* Ge (Fd-3m) with Si on 1.56% of the Ge sites (6.8×10²⁰ cm⁻³), periodic array of neutral dopants, at the undoped r2SCAN lattice, no spin-orbit coupling, conduction band edge taken at L: HSE06 on r2SCAN geometries (remark: not checked against measurements) number of delocalized host-band carriers per dopant atom 0.00, computed HOMO–LUMO gap of the doped supercell over the sampled k-points 0.717 eV